Calculated properties

formula; symmetry; system; theory; result
TaCu2; I4/mmm, No. 139; -; HSE06; "mean density of states in a window of roughly ±0.2 eV centred on EF 0.664 states/eV per atom; mean Fermi velocity ⟨vF⟩ 6.192 10⁵ m/s"
Ba2AgSbO6; I4/m; +1.2% uniaxial strain along [001]; HLE17; harmonic average of the effective mass of holes over crystal directions 3.078 m0
SnVPt2Se8; P2/m, No. 10; -; r2SCAN+rVV10; "mean density of states in a window of roughly ±0.4 eV centred on EF 0.290 states/eV per atom; spin polarization near the Fermi level 43.10 %; max. atomic spin moment ms 1.617 μB"
NiAuPd3Ga; P-6m2, No. 187; -; PBEsol; average volume per atom 14.5 Å³ per atom
AgAl2S4; P-42m, No. 111; +0.5% (001) biaxial strain; r2SCAN; average volume per atom 22.1 Å³ per atom
VCrPt6; P4/mmm, No. 123; -; SevenNet-l3i5 (machine-learned potential); formation energy from the elements -0.37 eV/atom
TiTe3; P4/mmm; -; BLYP; "mean density of states in a window of roughly ±0.2 eV centred on EF 0.799 states/eV per atom; mean Fermi velocity ⟨vF⟩ 5.058 10⁵ m/s; spin polarization near the Fermi level 53.51 %; max. atomic spin moment ms 1.595 μB"
CoPt2; I4/mmm, No. 139; cell parameters taken from CoCu2; PBEsol; "average distance from each atom to its closest neighbor 2.450 angstrom; mean distance d_avg of the 12 nearest atoms from the Pt site 2.528 angstrom"